First-principles data

Formula, Space group, Theory, Remark, E_form [eV atom⁻¹]
Ta2SiC, Immm, HSE06, -, -0.25
platinum aluminum silicide Pt5AlSi, P4/mmm, PET-OMat-S (machine-learned potential), -, -0.70
IrPt3 intermetallic, Pm-3m, vdW-DF3-opt1, -, 0.08
Al3BN4, P-43m, RPA@r2SCAN, -, -1.28
CoAu2AgIn intermetallic, P3m1, HSE06, -, -0.03
Ni2CuGa intermetallic, I4/mmm, LDA, doubtful: it includes the strain energy of another functional's geometry, -0.31
HfZrGe2, R-3m, TPSS, -, -0.71
ordered AlP0.75As0.25, R-3m, MACE-MPA-0 (machine-learned potential), -, -0.31
ScB3N4, Pm, PET-MAD-S 1.6 (machine-learned potential), -, -1.12
hafnium tantalum vanadium carbide HfTa2V3C6, P4/mmm, PET-MAD-S 1.6 (machine-learned potential), -, -0.66
Ge3P4, P-43m, PBEsol, -, 0.02
scandium tantalum oxide ScTaO4, I41md, r2SCAN+D3(BJ), -, -3.48
Y2Pt2Zn, Immm, LDA, doubtful: it includes the strain energy of another functional's geometry, -1.02
Y2Se3, R-3m, LDA, -, -1.84
VAu3SSe3, R3m, r2SCAN, -, -0.29
Mg4GeSe5, I4/m, PET-OMAD-S (machine-learned potential), -, -1.05
TlK2PBr6, R-3, r2SCAN, -, -1.19
ZrTiCo2Si2, Imma, SevenNet-0 (machine-learned potential), -, -0.81
Sr3CaCl4Br4, Cm, PBEsol, -, -2.40
Ta3W4Ru intermetallic, Pmm2, PBEsol, -, 0.08
AlNiPSe, R3m, PBEsol, -, -0.33
InNi2Ga, P4/mmm, LDA, doubtful: it includes the strain energy of another functional's geometry, -0.26
K4OBrI, I4mm, HSE06, doubtful: it includes the strain energy of another functional's geometry, -1.48
yttrium silver selenide YAgSe2, P3m1, PET-MAD-S 1.6+D3(BJ) (machine-learned potential), -, -1.42